[MACE-MPA-0 (machine-learned potential)] BaMn2Sb2 in I4/mmm, +2% strain applied along the [100] axis (remark: not the ground state): energy relative to the unstrained cell = 1.734 meV/atom, uniaxial stress, positive in tension = 1.073 GPa
[MACE-MPA-0 (machine-learned potential)] CsC2O2 in C2/m, +2.4% uniaxial strain along [010] (remark: doubtful: it relaxed to a cell whose proportions differ from the given one's by over 8%): energy relative to the unstrained cell = 0.841 meV/atom, uniaxial stress, positive in tension = 0.549 GPa
[BEEF-vdW] alpha′-Ag3In, -1% strain applied along the [111] axis (remark: doubtful: the k-mesh, or the interpolation on it, may be too coarse): energy relative to the unstrained cell = 0.042 meV/atom, uniaxial stress, positive in tension = -0.296 GPa
[PET-MAD-S 1.6 (machine-learned potential)] Zn2GaPN4 in I-4, biaxial ε∥ = +1%, (001) plane: energy relative to the unstrained cell = 1.626 meV/atom, mean in-plane stress, positive in tension = 2.429 GPa
[r²SCAN] zinc-blende AlN, -1.5% strain applied along the [111] axis: energy relative to the unstrained cell = 3.487 meV/atom, uniaxial stress, positive in tension = -6.874 GPa
[WC] MgZnO2 in Cmmm, -0.5% biaxial strain in the (001) plane: energy relative to the unstrained cell = 0.229 meV/atom, mean in-plane stress, positive in tension = -0.574 GPa
[PBEsol] L12 Pt3Ni in Pm-3m, +4.5% shear strain between [110] and [001] (remark: doubtful): energy relative to the unstrained cell = 10.61 meV/atom
[BLYP+D3(BJ)] cinnabar-type HgO, biaxial ε∥ = +4.5%, (11-20) plane: energy relative to the unstrained cell = 12.87 meV/atom, mean in-plane stress, positive in tension = 2.527 GPa